DFT results

crystal & case & method & remark & O 1s XPS binding energy shift (initial-state approximation) referenced to the mean of all O sites in the defect-free film [eV] & initial-state O 1s core-level binding energy shift relative to the same atom in the defect-free structure [eV] \\
\hline
InGaZnO$_{4}$ (amorphous) & O atom (bonded to 2 In and 2 Ga; 2.80 Å from the defect) at an O vacancy with one H 4.1 Å away (charge -1; as H on metal; the missing O was bonded to 2 Ga and 1 Zn; the metals nearest to the vacant site are In at 2.0 Å, In at 2.1 Å, In at 2.4 Å, Ga at 2.8 Å and Ga at 3.5 Å) & r²SCAN & not checked against measurements; a learned potential made the glass; it may ionize in a larger cell; metals trap two of the electrons, and in HSE06 such forms are almost never as stable as charge +1; without the cell's charged background, about 0.2 eV higher per unit of positive charge; with the core hole its sign may differ & 0.41 & 0.18 \\